SOGGA gives KPH2 [Imm2] (remark: without LO-TO splitting) a highest phonon wavenumber at q = 0 (without LO–TO splitting) of 2257 cm⁻¹.